{"formula": "gaseous PbBr2", "case": "name: lead dibromide", "xc": "G0W0@ωB97X-D3(BJ)//ωB97X-D3(BJ)", "remark": "not checked against measurements", "negative of the energy of occupied level 8 relative to vacuum, counted from the highest, degenerate levels grouped [eV]": 23.4}
{"formula": "ordered In0.5Al0.5P", "sg": "#115", "case": "B replacing In, optimal growth conditions for doping, B at -0.26 eV and In at -0.05 eV on a chemical-potential scale where the pure elements are 0", "xc": "r2SCAN with HSE06 band edges", "remark": "not checked against measurements", "energy of formation for net charge +2 with the electron chemical potential at the VBM [eV]": 2.21, "energy of formation for net charge 0 with the electron chemical potential at the VBM [eV]": 1.73, "defect formation enthalpy with the Fermi energy at midgap [eV]": 1.73}
{"formula": "SiCl3 adsorbed on Si-terminated NiSi2(111) precovered with 5.2 Cl per nm²", "case": "1.15 nm² cell", "xc": "rev-vdW-DF2", "net charge of the adsorbed species by Bader analysis [e]": -0.13, "adsorption-induced work function shift Δφ [eV]": -0.01, "highest harmonic wavenumber of the adsorbate [1/cm]": 549}
{"formula": "beta-silicon nitride", "case": "complex of C replacing Si and Ti replacing Si, M_tot = 1 μ_B at q = -1, M_tot = 0 μ_B at q = -2, metastable state at q = -2", "xc": "r2SCAN", "remark": "it has rearranged away from the named sites; a lower electronic state was found; one vibration describes it poorly; such values missed their lab check", "HR factor, q = -1, starting at the q = -2 geometry": 44, "effective vibrational energy ħΩ of the charge -1 state along the -1/-2 configuration coordinate [meV]": 31, "HR factor, q = -2, starting at the q = -1 geometry": 37, "effective vibrational energy ħΩ of the charge -2 state along the -1/-2 configuration coordinate [meV]": 35, "PL FWHM (0 K, hole capture, initial charge -2) [eV]": 0.54}
{"formula": "TiO2(001) (anatase, hydroxylated, terminal OH at 4.7 nm⁻²)", "case": "Ti atom (in C4H13N2OTi; bonded to O and 2 N, and to O of the surface) of the adsorbed product of the step O-Ti(NMe2)3* + OH → O-Ti(NMe2)2(OH)* + NMe2 (earlier: Ti(NMe2)4 binds at O-H and loses NMe2 as HNMe2), θ = 0.78 nm⁻²", "xc": "r2SCAN ΔSCF on r2SCAN+rVV10 geometries", "remark": "not checked against measurements; the real surface's full reconstruction is left out; the product may have lower forms; less sure for a transition metal in a compound", "core-level Ti 2p3/2 binding-energy shift (relative to Ti bonded to 4 N in gaseous Ti(NMe2)4) [eV]": 0.89, "initial-state part of the Ti 2p3/2 shift (relative to Ti bonded to 4 N in gaseous Ti(NMe2)4) [eV]": 1.45, "final-state (screening) part of the Ti 2p3/2 shift (relative to Ti bonded to 4 N in gaseous Ti(NMe2)4) [eV]": -0.56}
{"formula": "otherwise clean silicon(001) with the 2×1 reconstruction", "case": "reaction CH3* + H* → CH4(g) (recombinative desorption) at facing atoms of two dimer rows (Si-CH3 and Ge-H), 2.36 nm² supercell", "xc": "HSE06-D3(BJ)//r2SCAN+rVV10", "remark": "not checked against measurements; a bare dimer is flat rather than buckled in some state", "ΔE_rxn (to separated products) [eV]": 1.19}
{"formula": "amorphous In-Zn oxide (In:Zn = 5:1)", "case": "O atom (bonded to 3 In and 1 Zn; 2.69 Å from the defect) at an O vacancy holding one H (charge +1; as H on metal; the missing O was bonded to 4 In; nearest metals In at 2.0 Å, In at 2.4 Å, In at 2.4 Å, In at 2.9 Å and In at 3.4 Å)", "xc": "r2SCAN", "remark": "not checked against measurements; a learned potential made the glass; without the cell's charged background, about 0.2 eV higher per unit of positive charge; with the core hole its sign may differ", "initial-state oxygen 1s core-electron binding energy minus its mean value in the film without defects [eV]": 0.60, "defect-induced initial-state shift in the O 1s binding energy of the same atom [eV]": 0.34}
{"formula": "a-InGaZnO (In:Ga:Zn = 3:2:1)", "case": "O atom (bonded to 2 In and 1 Ga; 1.95 Å from the defect) at interstitial H (charge -1; as a hydroxyl; nearest metals Ga at 2.4 Å, In at 2.8 Å, In at 3.0 Å, In at 3.2 Å and Ga at 3.2 Å)", "xc": "r2SCAN", "remark": "not checked against measurements; a learned potential made the glass; it may ionize in a larger cell; metals trap two of the electrons, and in HSE06 such forms are almost never as stable as charge +1; includes a lasting rearrangement of the glass; without the cell's charged background, about 0.2 eV higher per unit of positive charge; with the core hole its sign may differ", "initial-state oxygen 1s core-electron binding energy minus its mean value in the film without defects [eV]": -0.12, "defect-induced initial-state shift in the O 1s binding energy of the same atom [eV]": 0.25}
{"formula": "the gas-phase reaction MoCl5 + Si(OH)(OSiH3)3 → Mo(OH)Cl4 + SiCl(OSiH3)3", "case": "second reactant: a molecular model of a lone silanol; surface modeled: silica", "xc": "ωB97X-D3(BJ)", "ΔS of reaction at 1 bar and 298 K [J/(mol K)]": 0.9}
{"formula": "3C-silicon carbide", "case": "Ti replacing C, +1 charge state, spin 1/2, Ti relaxed to an interstitial-like position next to its vacated site", "xc": "HSE06", "remark": "from a small supercell, whose images affect the defect strongly", "minimum principal value of the onsite force-constant tensor Φ_ii of the titanium atom [eV/Å²]": 12.2, "on-site IFC of Ti (intermediate axis) [eV/Å²]": 32.4, "largest eigenvalue of the on-site force-constant matrix of Ti [eV/Å²]": 32.4}
{"formula": "gaseous Pt(C2Me2)(CO)2⁻", "case": "doublet, anion of: (2-butyne)dicarbonylplatinum", "xc": "ωB97X-D3(BJ)", "remark": "more diffuse functions might bind the anion more; the ion is at best metastable", "net atomic charge of platinum in the Hirshfeld scheme [e]": 0.04, "Hirshfeld charge on the 2-butyne ligand [e]": -0.39, "Hirshfeld charge on each CO ligand [e]": -0.33, "Pt Hirshfeld spin population": 0.26, "Hirshfeld spin population on the 2-butyne ligand": 0.09, "Hirshfeld spin population on each CO ligand": 0.33}
{"formula": "amorphous HfO2 loaded with 7.5 nm⁻² HCl, starting from the bare surface", "case": "recoil ejection of H2O from the surface, centre-of-mass kick of H2O away from the surface along its normal, not covalently bonded, O lying 0.14 Å below the highest atom, 1.19 nm² cell, 0 K", "xc": "PBEsol on r2SCAN geometries", "remark": "not checked against measurements; a learned potential made the glass", "unrelaxed removal energy of neutral H2O (all atoms fixed) [eV]": 0.74}
{"formula": "reaction Ni(CH3C(O)CHC(CH2)O)(acac)* → Ni(acac)* + CH3C(O)CHC(CH2)O* on Al-terminated NiAl(100)", "case": "acac: acetylacetonate", "xc": "RPBE//rev-vdW-DF2", "remark": "this method puts whole depositions too far uphill", "reaction energy with each species adsorbed separately [eV]": -1.18}
{"formula": "Zn on Si's site near the interface of pseudomorphic Si0.75Ge0.25 on Si(001)", "case": "d = 2.0 Å from interface 1 into Si0.75Ge0.25, NN: 4 Si", "xc": "HISS", "remark": "one site in one model; shallow levels aren't counted", "preferred charge state in the p-type limit (Fermi level at the Si0.75Ge0.25 VBM) [e]": 0.00, "stable charge state at the CBM of Si0.75Ge0.25 [e]": -2}
{"formula": "BH3* → BH2* + H* on Ru(0001) precovered with 11.8 O/nm²", "case": "surface cell area 1.02 nm²", "xc": "harmonic transition-state theory on RPBE//rev-vdW-DF2", "remark": "any barrier to entering the layer is left out", "log10 of the reactive uptake coefficient at 300 °C, excluding site blocking by the layer": 0.0}
{"formula": "amorphous In-Ga-Zn oxide (In:Ga:Zn = 1:3:6)", "case": "O atom (bonded to 4 Zn; 3.33 Å from the defect) at an O vacancy (charge +2; the missing O was bonded to 1 In, 1 Ga and 2 Zn; nearest metals Ga at 2.2 Å, Zn at 2.2 Å, Zn at 2.3 Å, In at 2.5 Å and Zn at 2.9 Å)", "xc": "HSE06 on r2SCAN geometries", "remark": "such values missed their lab check; a learned potential made the glass", "¹⁷O quadrupole coupling constant (C_Q) [MHz]": -2.95}
{"formula": "Si3H8(ad) → SiH3SiH2SiH2(ad) + H(ad) on Ni/Si-terminated NiSi(111) precovered with CH2CHCH2 at 1.7 × 10¹⁴ cm⁻²", "case": "surface cell area 1.16 nm²", "xc": "r2SCAN+rVV10//rev-vdW-DF2", "remark": "the same calculation in rev-vdW-DF2 missed its lab check on clean surfaces' barriers; the saddle has no imaginary mode on a rigid slab; the saddle is mainly another motion than the bond's breaking", "activation energy from the adsorbed reactant [eV]": 0.09, "reverse barrier referenced to the products adsorbed separately [eV]": 1.52}
{"formula": "amorphous In-Ga-Zn oxide (In:Ga:Zn = 4:2:3)", "case": "O atom (bonded to 2 In, 1 Ga and 1 Zn; 3.04 Å from the defect) at an O vacancy (charge 0; the missing O was bonded to 1 In, 1 Ga and 1 Zn; nearest metals Ga at 1.7 Å, Zn at 1.9 Å, In at 2.4 Å, Zn at 3.0 Å and Zn at 3.5 Å)", "xc": "r2SCAN", "remark": "such values missed their lab check; a learned potential made the glass", "¹⁷O quadrupole coupling constant (C_Q) [MHz]": 2.77, "quadrupolar asymmetry parameter η_Q": 0.72}
{"formula": "V_O with 2 added Cl near the a-SiO2/a-InGaZnO4 interface", "case": "distance from interface 1 into the amorphous InGaZnO4: 1.3 Å", "xc": "r2SCAN", "remark": "one site in one model; a lower structure may be missing; its depth differs with its charge; not checked against measurements", "total detachment energy of 2 Cl to free atoms, Fermi level at midgap of amorphous InGaZnO4 [eV]": 2.55, "energy released on binding 2 free Cl atoms, for E_F = E_CBM of amorphous InGaZnO4 [eV]": 4.06}
{"formula": "sapphire (alumina)", "case": "complex of Mg replacing Al and Zn replacing Al, charge -1, spin 1/2, about C1 symmetry, nucleus: O with 3 Al at 1.82 to 1.92 Å and 1 Zn at 1.95 Å, 2.66 Å from the atom with the most spin", "xc": "HSE06", "remark": "HSE06, which gave the structure, may spread the hole too far", "site-projected net spin of p character (PAW sphere) [electrons]": 0.036}
{"formula": "a-InGaO (In:Ga = 1:1)", "case": "O atom (bonded to 3 In and 1 Ga; 3.07 Å from the defect) at an O vacancy (charge +2; the missing O was bonded to 1 In and 2 Ga; nearest metals Ga at 1.9 Å, Ga at 2.1 Å, In at 2.4 Å, In at 3.4 Å and In at 3.6 Å)", "xc": "LAK on r2SCAN geometries", "remark": "such values missed their lab check; a learned potential made the glass; the sign means little, as η is near 1", "¹⁷O quadrupole coupling constant (C_Q) [MHz]": -2.46}
{"formula": "amorphous Ga-Zn oxide (Ga:Zn = 1:2)", "case": "O atom (bonded to 1 Ga and 3 Zn; 3.30 Å from the defect) at an O vacancy with one H 2.6 Å away (charge -1; as H on metal; the missing O was bonded to 4 Zn; the metals nearest to the vacant site are Zn at 1.5 Å, Zn at 1.6 Å, Zn at 1.8 Å, Zn at 2.1 Å and Zn at 3.5 Å)", "xc": "HSE06 on r2SCAN geometries", "remark": "such values missed their lab check; a learned potential made the glass; metals trap two of the electrons, and in HSE06 such forms are almost never as stable as charge +1", "¹⁷O quadrupole coupling constant (C_Q) [MHz]": -2.16}
{"formula": "H abstraction from CH3CH2OH* forming CH3CH2O* and H* on Rh(111) functionalized with 1.9 acac per nm²", "case": "1.57 nm² cell, acac: acetylacetonate", "xc": "harmonic transition-state theory on RPBE//rev-vdW-DF2", "remark": "the barrier may be too high, as the path starts above the reactants' lowest state; any barrier to entering the layer is left out", "log10 of the reactive uptake coefficient at 300 °C, excluding site blocking by the layer": -14.8}
{"formula": "breaking by HF2⁻, in water, of the Ge-Ge bond of a corner GeH-Ge on a ten-atom germanium cage capped with H (a (111)-face cluster model of germanium)", "case": "with 3 extra water molecules treated explicitly, 1 mol L⁻¹ etchant, direct pathway involving no adduct", "xc": "ωB97M-V/SMD//B3LYP-D4", "remark": "this method missed its lab check", "Gibbs free energy of association of the separated reactants into the reactant complex at 25 °C [kJ mol⁻¹]": 23.6, "Gibbs energy with respect to the infinitely separated reactants of the intermediate with the bond cleaved and a new group attached to the centre at 25 °C [kJ mol⁻¹]": 140.9, "ΔG of TS2 vs. separated reactants (H transfer, 25 °C) [kJ mol⁻¹]": 142.8, "relative Gibbs energy of the post-reaction complex (25 °C, separated reactants as zero) [kJ mol⁻¹]": 50.7}